Simulation summary

| formula | symmetry | theory | VRH shear modulus G [GPa] | E_Hill [GPa] | VRH Poisson's ratio | polycrystalline longitudinal elastic wave velocity v_l [km/s] | S-wave velocity of the polycrystalline material [km/s] | Debye temperature from elastic constants [K] |
|---|---|---|---|---|---|---|---|---|
| IrCoSi2 | P21 | PET-OMat-S (machine-learned potential) | 80.06 | 215.6 | 0.346 | 5.732 | 2.780 | 402.7 |